Q: What does r²SCAN give for the (010) surface of CsNa2F3 (space group Immm) (4.6 Å film)?
A: The IP is 6.7 eV.

Task: estimate the GGA-PBEsol result for Gd₂OS₂ (010) (space group P2₁/c, no. 14) (10.4 Å film).
Answer: IP 5.6 eV